Simulation summary

fluorinated α-Al2O3(0001), with 10.2 F per nm², ligand transfer F* + Ga(CH3)3 → CH3* + GaF(CH3)2, which hands CH3 to a top Al atom (originally bonded to 2 O and 2 F), 1.37 nm² cell by r2SCAN+rVV10 (remark: not checked against measurements; a ligand has nearly transferred in the adsorbed state; the starting site has a lower form) => reactant adsorption energy before reaction (negative means binding) -1.06 eV
hydroxylated m-HfO₂(1̄11) slab with 2.3 singly coordinated and 2.3 bridge-bonded OH groups per nm² of surface, C atom (in C9H17N2Zr; bonded to 3 H and N; one of 4 alike) of the adsorbed product of the step O-H* + ZrCp(NMe2)3 → O-Zr(C5H5)(NMe2)2* + HNMe2, surface coverage 0.76 nm⁻² by HSE06 ΔSCF on r2SCAN+rVV10 geometries (remark: not checked against measurements; the product may have lower forms) => C 1s core-level shift relative to C bonded to 3 H and N in gas-phase ZrCp(NMe2)3 -0.52 eV
2×1-reconstructed (100) face of silicon with each row consisting of identically oriented OH–Si–Si–H dimers, band of the antisymmetric Mo-O stretch of O bonded to Mo and Si (mixed with the Si-O stretch of O bonded to Mo and Si; one mode per cell) at the reacting site after the step O-H* + O-MoO2Cl* → (O)2MoO2* + HCl (earlier: MoO2Cl2 binds at O-H and loses Cl as HCl), computational cell 1.2 nm² in area by DFT-PBEsol (remark: the product may have lower forms) => ν̃_harm 623 cm⁻¹
rutile (titanium dioxide), palladium on the titanium site, charge -2, spin 1, about D2h symmetry, nucleus: Ti with 6 O at 1.86 to 2.01 Å, 2.93 Å from the atom with the most spin, mean of 2 alike by DFT-HSE06 (remark: hardly checked against measurements for such a metal; much of the isotropic part may be the PAW potential's error; the orbital term is left out, and may be large) => isotropic HFCC of titanium-47 0.51 MHz
In_n cluster (n = 6) on silylated α-cristobalite SiO₂(101) (OSiMe3 coverage 2.4 nm⁻², OH coverage 2.4 nm⁻²), not reacted with the substrate by rev-vdW-DF2 (remark: the same calculation in r2SCAN+rVV10 missed its lab check; may include a change of the surface itself) => energy of the heaped or upright form relative to the flat-lying form -0.45 eV
NH₂ coadsorbed with acac on Mo(110) (acac preadsorbed at 1.7 nm⁻²), 1.75 nm² cell, acac: acetylacetonate by optB88-vdW//rev-vdW-DF2 (remark: the same calculation in rev-vdW-DF2 missed its lab check on clean surfaces; the search may have missed a lower arrangement of the layer) => reaction energy of formation from gaseous NH₃ and gaseous H₂ -1.24 eV
clean AlN(101̄0), surface Al atom (bonded to H and 3 N; 0.1 Å above the adsorbate-free surface's top heavy atom; one of 2 alike) beside reacted trisilylamine (split into H7NSi3 (on N) and 2 × H (on Al)), surface coverage 1.08 nm⁻² by r2SCAN ΔSCF on r2SCAN+rVV10 geometries (remark: its lab check passed, but had no case like this; other products may be lower) => Al 2p3/2 CLS relative to the substrate component 0.37 eV, initial-state Al 2p3/2 chemical shift referenced to the substrate signal 0.21 eV, screening component of the substrate-referenced aluminum 2p3/2 binding-energy shift 0.16 eV
the gas-phase silylation SnCl2 + Si2Cl6 → Sn(SiCl3)Cl + SiCl4 by ωB97M-V//ωB97X-D3(BJ) (remark: not checked against measurements) => enthalpy change from reactants to products at 298 K 32.0 kJ mol⁻¹, reaction Gibbs free energy (T = 100 °C, p = 1 bar) 28.5 kJ mol⁻¹, reaction Gibbs free energy (T = 200 °C, p = 1 bar) 27.5 kJ mol⁻¹, reaction Gibbs free energy (T = 300 °C, p = 1 bar) 26.5 kJ mol⁻¹, reaction Gibbs free energy (T = 400 °C, p = 1 bar) 25.5 kJ mol⁻¹
clean rutile GeO₂(110), ordered monolayer of the amine C12H27N (R-NH2 → RNH2*, R = dodecyl), packing density 4.2 molecules/nm², 3 per supercell by optB88-vdW on rev-vdW-DF2 geometries (remark: this kind of calculation missed its lab check; sensitive to the slab's thickness; such changes were mostly too negative; not every molecule is bonded to the surface) => work function shift ΔΦ on coating (vacuum-level step, excluding band bending) -2.92 eV
C on Si's site near the interface of SiO2 on the polar faces of 4H-SiC, 6.4 Å into the 4H-SiC from interface 2, the C face, (000-1), of 4H-SiC against SiO2 by DFT-r2SCAN (remark: one site in one model; shallow levels aren't counted) => stable net charge throughout the forbidden gap of the 4H polytype of SiC 0.00 e
Re (P63/mmc), C trapped at a vacancy, C next to 5 Re by RPBE on rescaled r2SCAN geometries (remark: not checked against measurements) => binding energy E_b between the vacancy and the C interstitial (zero-point vibrations omitted, positive if binding is favourable) 0.54 eV, E_b(C–vacancy) for interstitial C (positive = bound, incl. r²SCAN ZPE) 0.56 eV
the reaction 5 Ti(N(CH3)2)2Cl2(g) + 22 SiHCl3(g) → Ti5Si3(s) + 19 SiCl4(g) + 10 CH3NCH2(g) + 16 H2(g) by ωB97M-V with measured sublimation enthalpies and rev-vdW-DF2's formation energy of the solid (remark: this method missed its lab check) => change in enthalpy on reaction, ΔH, at 298 K 11.11 eV